[DFT (r2SCAN)] TiVRu4Ge2 (space group R-3m): total magnetic moment per atom = 0.00 Bohr magnetons per atom
[r2SCAN+rVV10] Au₅SbS₄ (space group R3): total magnetic moment per atom = 0.00 Bohr magnetons per atom
[r2SCAN+rVV10] Mn5PtAs2 (space group P21/c): total magnetic moment per atom = 0.00 Bohr magnetons per atom
[r2SCAN+U] Cu2Cr2GeO6 (space group C2/m): total magnetic moment per atom = 0.00 Bohr magnetons per atom
[r2SCAN+D4] 3R-MoS2 (space group R3m): total magnetic moment per atom = 0.00 Bohr magnetons per atom
[DFT (r2SCAN)] MoMn₄Fe₃ (space group Fmmm): total magnetic moment per atom = 0.83 Bohr magnetons per atom
[DFT (r2SCAN)] Mn₂NiAl₃ (space group P3̄m1): total magnetic moment per atom = 1.08 Bohr magnetons per atom
[r2SCAN+rVV10] V₃Sb₄ (space group C2/m): total magnetic moment per atom = 0.00 Bohr magnetons per atom
[r2SCAN+rVV10] Al₂VTe₄ (space group P3̄m1): total magnetic moment per atom = 0.00 Bohr magnetons per atom
[r2SCAN+rVV10] Ag₄Se (space group P6̄): total magnetic moment per atom = 0.00 Bohr magnetons per atom
[DFT (r2SCAN)] LiNb3V8In4 (space group Pm-3m): total magnetic moment per atom = 0.00 Bohr magnetons per atom
[r2SCAN+rVV10] Cd₂AsSe₄F (space group P1): total magnetic moment per atom = 0.00 Bohr magnetons per atom
[r2SCAN+rVV10] Cu₂AsF (space group Cmcm): total magnetic moment per atom = 0.00 Bohr magnetons per atom
[DFT (r2SCAN)] Ca₃TeSe₂ (space group Fddd): total magnetic moment per atom = 0.00 Bohr magnetons per atom
[r2SCAN+U] Li₂CuVO₄ (space group I4̄2m): total magnetic moment per atom = 0.00 Bohr magnetons per atom
[DFT (r2SCAN)] ScCo₂Pt (space group I4/mmm): total magnetic moment per atom = 0.85 Bohr magnetons per atom
[DFT (r2SCAN)] Mo₄O₅ (space group I4₁/amd): total magnetic moment per atom = 0.00 Bohr magnetons per atom
[r2SCAN+rVV10] NaCdBi (space group P4/nmm): total magnetic moment per atom = 0.00 Bohr magnetons per atom
[r2SCAN+rVV10] BPF₆ (space group Pmmn): total magnetic moment per atom = 0.00 Bohr magnetons per atom
[r2SCAN+rVV10] FrDy₂AlO₅ (space group P2₁/c) (remark: 4f moments left out): total magnetic moment per atom = 0.00 Bohr magnetons per atom
[DFT (r2SCAN)] InN (space group P63/mmc): total magnetic moment per atom = 0.00 Bohr magnetons per atom
[DFT (r2SCAN)] Cr₂Ge (space group Pnma): total magnetic moment per atom = 0.01 Bohr magnetons per atom
[DFT (r2SCAN)] Ti2SiO6 (space group P2): total magnetic moment per atom = 0.00 Bohr magnetons per atom
[DFT (r2SCAN)] Hf2SiO6 (space group P312): total magnetic moment per atom = 0.00 Bohr magnetons per atom
[DFT (r2SCAN)] Sc₂TaWFe₈ (space group P3m1): total magnetic moment per atom = 1.34 Bohr magnetons per atom
[r2SCAN+U] Sr2Cu3O5 (space group Cmmm): total magnetic moment per atom = 0.00 Bohr magnetons per atom
[DFT (r2SCAN)] Sr₂Bi₃RuO₁₂ (space group C2): total magnetic moment per atom = 0.00 Bohr magnetons per atom
[DFT (r2SCAN)] Hf₆V₂Ge (space group C2/m): total magnetic moment per atom = 0.00 Bohr magnetons per atom
[DFT (r2SCAN)] TaNb7Mn16Sn8 (space group Fm-3m): total magnetic moment per atom = 1.37 Bohr magnetons per atom
[DFT (r2SCAN)] LaZrO₂ (space group P2₁2₁2): total magnetic moment per atom = 0.01 Bohr magnetons per atom
[r2SCAN+rVV10] Ca₂SnS₄ (space group Pmn2₁): total magnetic moment per atom = 0.00 Bohr magnetons per atom
[r2SCAN+U] Cu₂GeO₄ (space group I4₁/a): total magnetic moment per atom = 0.00 Bohr magnetons per atom